First-principles data

When a sheet of Si3H is calculated with PBEsol, the electron affinity is 3.77 eV.